| compound | space group | case | theory | work function [eV] | lab value |
|---|---|---|---|---|---|
| NiCoB$_2$ | C2/m, No. 12 | (100) surface plane, 7.2 Å film | PBE | 5.05 | - |
| Heusler InCu$_2$Sc | Fm-3m, No. 225 | (110) surface plane, 6.8 Å film | WC | 3.95 | - |
| W$_3$GeSi$_5$ | Fmm2, No. 42 | (010) surface plane, 13.8 Å film | LDA | 4.64 | - |
| theta-tantalum(III) nitride | P-6m2, No. 187 | (11-20) surface plane, 10.2 Å film | rev-vdW-DF2 | 4.65 | TaN (phase not stated): work function = 4.3 eV (film, approximate, gate metal) |